DFT results

tetragonal Cr2Mn2Ge2N (I-4m2) by r²SCAN+rVV10 => bulk modulus B 102 GPa